DFT results

DFT-r2SCAN predicts that Sr2Ir2Ge [Immm] has a formation energy from the elements of -0.47 eV per atom.

DFT-r2SCAN predicts that PdCrTiO6 (palladium chromium titanium oxide) [#102] has a formation energy from the elements of -1.97 eV per atom.

DFT-r2SCAN gives RbIr4Sb12 (rubidium iridium antimonide) [#204] a formation energy from the elements of -0.41 eV per atom.

vdW-DF-cx gives HfWSi (hafnium tungsten silicide) [#62] a formation energy from the elements of -0.64 eV per atom.

r2SCAN+rVV10 gives intermetallic Ba6Rh2Ag [#12] a formation energy from the elements of -0.18 eV per atom.

DFT-r2SCAN predicts that scandium orthoniobate [#12] has a formation energy from the elements of -3.34 eV per atom.

DFT-r2SCAN predicts that HfZr2Ir3 [Cmcm] has a formation energy from the elements of -0.96 eV per atom.

DFT-r2SCAN gives YCuTe2 [P2/m] a formation energy from the elements of -1.06 eV per atom.

DFT-HSE06 predicts that BLa3O9W [#173] has a formation energy from the elements of -3.16 eV per atom.

DFT-r2SCAN predicts that YAgO2 (yttrium silver oxide) [#194] has a formation energy from the elements of -2.48 eV per atom.

r2SCANh gives monoclinic Cu2GeS3 [Cc] a formation energy from the elements of -0.45 eV per atom. In the lab, it shows a formation enthalpy of -213.7 kJ/mol (298 K, EMF).

DFT-r2SCAN predicts that intermetallic FeZn2 [#63] has a formation energy from the elements of -0.02 eV per atom.

DFT-r2SCAN gives Y4C2Cl5 [Immm] a formation energy from the elements of -1.86 eV per atom.

DFT-r2SCAN predicts that Sr3Ga3N5 (strontium gallium nitride) [#15] has a formation energy from the elements of -0.74 eV per atom.

r2SCAN+rVV10 predicts that pyrite-type MgSe2 has a formation energy from the elements of -1.00 eV per atom.

r2SCAN+rVV10 gives BaBiO(BO3) [Pnma] a formation energy from the elements of -2.45 eV per atom.

r2SCAN+rVV10 predicts that rhombohedral Al4C3 [R-3m] has a formation energy from the elements of -0.23 eV per atom. Measurements on it find a formation enthalpy of -209 kJ/mol (298 K).

r2SCAN+U predicts that B2CaMnO5 [#14] has a formation energy from the elements of -2.79 eV per atom.

DFT-r2SCAN gives Li3NbS4 (lithium niobium sulfide) [#215] a formation energy from the elements of -1.30 eV per atom.

DFT-r2SCAN gives boric oxide-I a formation energy from the elements of -2.54 eV per atom. Experimentally, it has a formation enthalpy of -1273.5 kJ/mol (hexagonal, 298 K).

DFT-r2SCAN predicts that BePSbSi [#9] has a formation energy from the elements of -0.17 eV per atom.

DFT-r2SCAN predicts that K2NiF4-type Ba2O4Ru [#139] has a formation energy from the elements of -2.30 eV per atom.

r2SCAN+rVV10 gives Zn3Se2S [Cc] a formation energy from the elements of -0.87 eV per atom.

r2SCAN+U predicts that Ni11NbO8(BO3)4 [Pm] has a formation energy from the elements of -1.75 eV per atom.